We ran HSE06 on r2SCAN geometries on an extra Rh atom in hydrogenated amorphous silicon carbonitride (SiCN:H) with 21% H (charge 0, mean over cells' lowest sites) (remark: not checked against measurements; the glass is a bond-switching model; the guest binds to a flaw of the glass in some cells; the glass settled further in some cells) and found that its solution energy (against a free Rh atom) is -4.34 eV.

When Li$_{\mathrm{Mo}}$ in orthorhombic MoN (molybdenum mononitride) (Pnma, orthorhombic) is calculated with PBEsol on r2SCAN geometries (remark: not checked against measurements; the perfect host can distort, which makes this less sure), the solution energy (against bulk Li and bulk Mo) is -0.74 eV.

When Mn$_{\mathrm{N}}$ in tetragonal TiTaN$_2$ (I4$_1$/amd, tetragonal) (an ordered alloy) is calculated with optB86b-vdW on r2SCAN geometries (remark: not checked against measurements), the solution energy (against bulk Mn and N2) is 6.21 eV.

When Cd$_{\mathrm{i}}$ in orthorhombic TiSi$_2$ (titanium disilicide) (Fddd, orthorhombic) is calculated with RPBE on r2SCAN geometries (remark: not checked against measurements; it pushes an atom of Si off its site), the solution energy (against bulk Cd) is 4.34 eV.

When K on V's site in VN (P-6m2) is calculated with optB86b-vdW on r2SCAN geometries (remark: not checked against measurements; a structure wasn't relaxed in its final electronic state), the solution energy (against bulk K and bulk V) is 9.64 eV.

We ran PBEsol on rescaled r2SCAN geometries on Ar trapped at a vacancy of Al in PtAl2 (Fm-3m) (Ar next to 4 Pt and 6 Al, including the vacancy's formation, Ar taken from Ar gas, removed Al referred to the pure element) (remark: not checked against measurements) and found that its solution energy (without zero-point energy) is 5.68 eV and its solution energy (with zero-point energy from r2SCAN) is 5.72 eV.

We ran RPBE on rescaled r2SCAN geometries on Cl bound to the C vacancy in hexagonal Ta$_2$AlC (P6$_3$/mmc, hexagonal) (Cl next to 6 Ta and 6 C, including the vacancy's formation, Cl taken from Cl2 gas, removed C referred to the pure element) (remark: not checked against measurements; a site further from the vacancy may bind it more) and found that its solution energy (without zero-point energy) is 5.75 eV and its solution energy (with zero-point energy from r2SCAN) is 5.79 eV.

We ran PBEsol on r2SCAN geometries on Cd$_{\mathrm{Ti}}$ in cubic TiN (titanium(III) nitride) (Fm$\bar{3}$m, cubic) (rich limits set by the pure elements or spontaneous vacancies, ignoring other compounds) (remark: not checked against measurements) and found that its solution energy (Ti-rich, Cd from bulk Cd) is 5.29 eV and its solution energy (N-rich, Cd from bulk Cd) is 2.75 eV.

We ran RPBE on r2SCAN geometries on Zr$_{\mathrm{Re}}$ in hexagonal Re (rhenium) (P6$_3$/mmc, hexagonal) (remark: not checked against measurements) and found that its solution energy (against bulk Zr) is 1.08 eV.

When He bound to the C vacancy in cubic TiC (titanium(IV) carbide) (Fm$\bar{3}$m, cubic) (He next to 6 Ti and 12 C, including the vacancy's formation, He taken from He gas, removed C referred to the pure element) is calculated with r2SCAN+rVV10 on rescaled r2SCAN geometries (remark: not checked against measurements), the solution energy (without zero-point energy) is 2.86 eV and the solution energy (with zero-point energy from r2SCAN) is 2.91 eV.

We ran DFT (r2SCAN) on Cl trapped at a vacancy of Co in CoSi (P213) (Cl next to 5 Si and 2 Co, including the vacancy's formation, Cl taken from HCl with release of H2, removed Co referred to the pure element) (remark: not checked against measurements) and found that its solution energy (without zero-point energy) is 7.47 eV and its solution energy (with zero-point energy) is 7.47 eV.

When Ta$_{\mathrm{i}}$ in cubic Mo$_3$Si (trimolybdenum silicide) (Pm$\bar{3}$n, cubic) is calculated with PBEsol on r2SCAN geometries (remark: not checked against measurements; it pushes an atom of Mo off its site), the solution energy (against bulk Ta) is 7.23 eV.

We ran DD-PBE0 on r2SCAN geometries on a single interstitial Ga atom in a-HfO$_2$ (charge 0, mean over cells' lowest sites) (remark: not checked against measurements; a learned potential made the glass; charge or spin leaves the guest in some cells; the glass settled further in some cells) and found that its solution energy (against a free Ga atom) is -0.29 eV.

We ran RPBE on r2SCAN geometries on Mn$_{\mathrm{Ta}}$ in hexagonal TaN (tantalum(III) nitride) (P$\bar{6}$m2, hexagonal) (remark: not checked against measurements) and found that its solution energy (against bulk Mn and bulk Ta) is 1.91 eV.

We ran r2SCAN+rVV10 on rescaled r2SCAN geometries on S bound to the Si vacancy in hexagonal TaSi$_2$ (tantalum disilicide) (P6$_2$22, hexagonal) (S next to 5 Ta and 7 Si, including the vacancy's formation, S taken from H2S with release of H2, removed Si referred to the pure element) (remark: not checked against measurements) and found that its solution energy (without zero-point energy) is 1.03 eV and its solution energy (with zero-point energy from r2SCAN) is 0.94 eV.

When an extra Ni atom in hydrogenated amorphous silicon carbide (SiC:H) with 42% H (charge -1, Fermi level at mid-gap, mean over cells' lowest sites) is calculated with r2SCAN+rVV10 on r2SCAN geometries (remark: not checked against measurements; the glass is a bond-switching model), the solution energy (against bulk Ni) is 1.45 eV and the solution energy (against a free Ni atom) is -3.40 eV.